r2SCAN on HSE06 geometries run on baddeleyite-type HfO2, Ca–F defect pair (CaHf–FO), charge 0, spin 1/2, on the O site with 3 Hf at a mean 2.08 Å, about C1 symmetry, nucleus: O with 2 Hf at 2.04 to 2.12 Å, 1 O at 2.13 Å and 1 Ca at 2.35 Å, with the most spin (remark: this charge is never the stable one) finished: ¹⁷O CQ = -9.70 MHz, net unpaired spin inside the atomic Voronoi polyhedron = 0.574 electrons